First-principles data

According to SCAN+rVV10, neutral antisite Ta on the Al sublattice (TaAl) (site 1 of 2) in TaIr5Al4 (P4/mmm, No. 123) (supercell size: 40 atoms) has a density of states within about 0.4 eV of the Fermi level of 0.213 states/eV per atom.
According to HSE03, a Na dopant on a Hf site (NaHf) in ordered Hf0.25Zr0.75Bi (Pmmn, No. 59) (substituted fraction x = 1/4) has a density of states within about 0.4 eV of the Fermi level of 0.499 states/eV per atom.
At the r²SCAN level, a Si dopant on an Al site (SiAl) (14-fold site) in Ti2Co4Al3 (P-3m1, No. 164) (substituted fraction x = 1/12) shows a density of states within about 0.4 eV of the Fermi level of 0.415 states/eV per atom, a spin polarisation near the Fermi level of 28.73 %, a net spin moment of the cell of 16.2 μB and a largest spin moment on one atom of 1.299 μB.
At the r2SCAN+SOC level, an Au dopant on a Pt site (AuPt) in B20 PtAl (P2_13, No. 198) (substituted fraction x = 1/32) shows a density of states within about 0.4 eV of the Fermi level of 0.152 states/eV per atom.
According to LDA, a Pb dopant on an In site (PbIn) (site 3 of 3) in Ca2In8Sn (Cmmm, No. 65) (substituted fraction x = 1/24) has a density of states within about 0.4 eV of the Fermi level of 0.510 states/eV per atom.
At the optB88-vdW level, a neutral Se-site vacancy (VSe) in TaPtSe2Te2 (P-3m1, No. 164) (supercell size: 24 atoms) shows a density of states within about 0.4 eV of the Fermi level of 0.487 states/eV per atom.
According to HISS, Sc3RhAu2 (P4/mmm, No. 123) has a density of states within about 0.4 eV of the Fermi level of 0.406 states/eV per atom.
According to PBEsol, a neutral P interstitial in In8P7As (Pmmm) (32-atom cell) has a density of states within about 0.4 eV of the Fermi level of 0.344 states/eV per atom.
According to r²SCAN, a neutral Ir vacancy (10-fold site) in Y4Ir4Ga (C2/m) (27-atom cell) has a density of states within about 0.4 eV of the Fermi level of 0.560 states/eV per atom.
At the HSE06 level, Sc2PdCu (P4/mmm, No. 123) shows a density of states within about 0.4 eV of the Fermi level of 0.555 states/eV per atom.
At the LDA level, a neutral Na self-interstitial (Na_i) in Cs2NaNbOF5 (I4mm, No. 107) (supercell size: 30 atoms) (remark: doubtful: the average over energy may be far from the value at the Fermi level itself, and can even change the other way) shows a density of states within about 0.4 eV of the Fermi level of 0.283 states/eV per atom.
According to PBEsol, KHfBr3 (P6_3/mmc, No. 194) has a density of states within about 0.4 eV of the Fermi level of 0.376 states/eV per atom.
At the r²SCAN level, an Au dopant on a Pd site (AuPd) (14-fold site) in Mg2Pd4In3 (P-3m1, No. 164) (substituted fraction x = 1/16) shows a density of states within about 0.4 eV of the Fermi level of 0.321 states/eV per atom.
According to PBEsol, C substituting for O (site 1 of 3) in Sr2Cu3O5 (Cmmm) (20% C) has a density of states within about 0.4 eV of the Fermi level of 0.307 states/eV per atom.
According to HSE06, a neutral Fe-site vacancy (VFe) in FeIr6Pt (P4/mmm, No. 123) (supercell size: 32 atoms) has a density of states within about 0.4 eV of the Fermi level of 0.800 states/eV per atom, a spin polarisation near the Fermi level of 2.44 % and a largest spin moment on one atom of 3.657 μB.
At the N12 level, a Hf dopant on a Sr site (HfSr) in SrCa2Cu2 (P4/mbm, No. 127) (substituted fraction x = 1/6) shows a density of states within about 0.4 eV of the Fermi level of 0.742 states/eV per atom.
According to HISS, a Re dopant on an Y site (ReY) in YB6 (Pm-3m, No. 221) (substituted fraction x = 1/8) has a density of states within about 0.4 eV of the Fermi level of 0.089 states/eV per atom.
According to r2SCAN+rVV10+SOC, a Pb dopant on an In site (PbIn) in InBiO2 (R-3m, No. 166) (substituted fraction x = 1/7) has a density of states within about 0.4 eV of the Fermi level of 0.127 states/eV per atom.
At the optB88-vdW level, a P dopant on a C site (PC) (next to 4 Sn) in Sn2Si2CGe3 (Cmm2, No. 35) (16.7% P doping) shows a density of states within about 0.4 eV of the Fermi level of 0.093 states/eV per atom.
At the r2SCAN-L level, a Mg dopant on a Li site (MgLi) in LiRuO3 (R-3c, No. 167) (substituted fraction x = 1/8) (remark: doubtful: a missing or small moment may come from starting with too little spin, or none) shows a density of states within about 0.4 eV of the Fermi level of 0.639 states/eV per atom.
At the PBEsol level, a Zn dopant on a Co site (ZnCo) (next to 4 Al and 4 Hf) in HfCo3Al2 (P-3m1, No. 164) (substituted fraction x = 1/18) shows a density of states within about 0.4 eV of the Fermi level of 0.551 states/eV per atom, a spin polarisation near the Fermi level of 14.71 %, a net spin moment of the cell of 4.989 μB and a largest spin moment on one atom of 0.617 μB.
At the r2SCAN+SOC level, a neutral Pt vacancy in Ru3PtGa4 (R-3m) (32-atom cell) shows a density of states within about 0.4 eV of the Fermi level of 0.388 states/eV per atom.
At the BEEF-vdW level, Pd9Sn2Bi (P4/mmm, No. 123) shows a density of states within about 0.4 eV of the Fermi level of 0.374 states/eV per atom.
At the SOGGA level, Nb2O2F3 (C2/c, No. 15) shows a density of states within about 0.4 eV of the Fermi level of 0.399 states/eV per atom.